1. Ag₂BrCl (P4/mmm): LDA (VWN) (remark: doubtful: it includes the strain energy of another functional's geometry) mixing energy relative to AgCl and AgBr in the Fm-3m structure 6.934 meV/atom
2. Ag₄Br₃Cl (Pm-3m): DFT-PBEsol (remark: doubtful: it includes the strain energy of another functional's geometry) mixing energy relative to AgCl and AgBr in the Fm-3m structure 4.157 meV/atom